DFT results

Task: estimate the DD-r2SCAN result for a complex of a Si vacancy and an O-for-C substitution in 4H-silicon carbide (hexagonal C site plus cubic (k) Si site, M(q = 0) = 2 μ_B, M(q = -1) = 1 μ_B) (remark: such barriers missed their lab check, and real ones can be far lower).
Answer: Marcus activation energy for electron capture by the defect in charge state 0 0.75 eV and Marcus hole-capture barrier, q = -1 2.27 eV